GGA-PBEsol gives a (100) slab of GdCu$_{2}$Si$_{2}$ (I4/mmm) (film 5.9 angstroms in thickness) a surface formation energy of 1.82 J/m^2.